Q: What does DFT-PBEsol give for a freestanding sheet of SnHfS₄ (on the lattice of TiSnS4) (remark: doubtful: the gap is so narrow that the bands may be crossed or inverted)?
A: The computed band gap is 0.1 eV.

Task: estimate the r2SCAN+D3(BJ) result for orthorhombic Mo₂SSe₃ (Pmn2₁, no. 31).
Answer: volume 20 Å³/atom

Task: estimate the DFT-PBEsol result for tetragonal CSiO₄ (I4₁md, no. 109).
Answer: hole mass (harmonic mean over directions) 2.107 m_e, shear modulus (Hill average) 68.73 GPa, Young's modulus (Hill average) 179.2 GPa, elastic constant C11 274.5 GPa and elastic constant C12 58.66 GPa

Task: estimate the WC result for monoclinic Ni₂PdFe₃ (C2/m, no. 12) (+2% biaxial strain in the (001) plane).
Answer: net moment 1.6 μB/atom

Q: What does DFT-r2SCAN give for tetragonal In₅P₄As (I4̄m2, no. 119)?
A: The hole mass (harmonic mean over directions) is 0.140 m_e.

Q: What does DFT-PBEsol give for monoclinic V₂MgO₆ (C2/m, no. 12) (+1.6% uniaxial strain along [100]) (remark: doubtful)?
A: The mean electron mass is 2.76 m_e.

Q: What does DFT-PBE give for tetragonal ZnHgMg₂O₄ (P4mm, no. 99) (P4mm order with 57% unlike pairs)?
A: The volume is 12 Å³/atom.

Task: estimate the DFT-PBEsol result for trigonal Zn₅Pd₅CdCa (P3m1, no. 156).
Answer: volume 17 Å³/atom

Task: estimate the TPSS result for hexagonal SiC (P6₃/mmc, no. 194) (remark: doubtful: it includes the strain energy of another functional's geometry).
Answer: energy of formation 0.4 eV/atom
Measurements on SiC (β, cubic, F-43m) find a formation enthalpy of -65.3 kJ/mol (298 K).

Q: What does PET-MAD-S 1.6 (machine-learned potential) give for tetragonal In₄CuAg (I422, no. 97) (+3% uniaxial strain along [001])?
A: The lowest optical phonon at the zone centre (negative if imaginary) is 51.66 cm⁻¹.

Task: estimate the DFT-PBEsol result for monoclinic Al₆PAs₅ (Pm, no. 6) (-4.5% biaxial strain in the (001) plane).
Answer: computed smallest direct gap 0.779 eV

Task: estimate the DFT-r2SCAN result for trigonal Cd₂CaAs₂ (P3̄m1, no. 164) (-1.5% biaxial strain in the (0001) plane).
Answer: mean electron mass 0.08 m_e

Task: estimate the PET-OMAD-S (machine-learned potential) result for hexagonal ZnMg₂O₃ (P6̄m2, no. 187) (+0.5% biaxial strain in the (0001) plane).
Answer: energy relative to the unstrained cell 0.393 meV/atom and mean in-plane stress, positive in tension 1.145 GPa

Q: What does SevenNet-l3i5 (machine-learned potential) give for tetragonal Ti₅Hf₃N₈ (P4mm, no. 99)?
A: The lowest optical phonon at the zone centre (negative if imaginary) is 106.9 cm⁻¹.

Q: What does DFT-PBEsol give for Sr2TiSnO6 (P4/mmm)?
A: The volume is 13 Å³/atom.

Task: estimate the DFT (LDA) result for monoclinic MoWSe₂Te₂ (P2₁/m, no. 11) (remark: doubtful: it includes the strain energy of another functional's geometry).
Answer: energy of formation -0.4 eV/atom